Simulation summary

barium copper oxide (Ba₂CuO₃) (Immm), (001) surface, BaO-terminated, with CuO beneath, from the bulk band edges by r2SCAN -> E_vac − E_CBM 1.1 eV
6H-perovskite Ba₃CaRu₂O₉, (0001) surface, terminated by half a layer of Ca, with 3 O beneath, from the bulk band edges by HSE06 -> E_vac − E_CBM 1.3 eV
CaAg₂(CO₃)₂ (R-3), (0001) surface, Ag-terminated, with CO₃ beneath, from the bulk band edges by HSE06 -> E_vac − E_CBM 3.4 eV
Cs₃AlGe₂O₇ (C2/c), (010) surface, terminated by 2 Cs, with O beneath, from the bulk band edges by HSE06 -> E_vac − E_CBM 0.0 eV
Sr₃GeN₃ (R-3), (0001) surface, terminated by 3 Sr, with Ge beneath, from the bulk band edges by HSE06 -> E_vac − E_CBM 2.1 eV
ordered Hg₀.₅Cd₀.₅S (R3m), (01-18) surface, terminated by CdS (out of HgCdS₂), with HgCdS₂ beneath, from the bulk band edges by HSE06 -> E_vac − E_CBM 5.5 eV
LuWO₄Cl (P-1), (001) surface, O-terminated, with W beneath, from the bulk band edges by HSE06 -> E_vac − E_CBM 4.4 eV
barium indium oxide (BaIn₂O₄) (P2₁/c), (011) surface, terminated by O (out of BaIn₂O₂), with BaIn₂O (out of BaIn₂O₂) and 2 O beneath, from the bulk band edges by r2SCAN -> E_vac − E_CBM 3.5 eV
Na2SrMg(PO4)2 (C2/c), (001) surface, ending in half a plane of Sr over O, from the bulk band edges by HSE06 -> E_vac − E_CBM -0.3 eV
ordered Mg₀.₈Cd₀.₂S (I-4m2), (1110) surface, Mg₄CdS₅-terminated, with Mg₄CdS₅ beneath, from the bulk band edges by r2SCAN -> E_vac − E_CBM 3.3 eV
barium diselenite (P2₁/c), (010) surface, O-terminated, with Ba beneath, from the bulk band edges by HSE06 -> E_vac − E_CBM 2.0 eV
ordered Sn₀.₂₅Ge₀.₇₅O₂ (Immm), (001) surface, terminated by 2 O, with SnGe₃O₄ beneath, from the bulk band edges by HSE06 -> E_vac − E_CBM 5.6 eV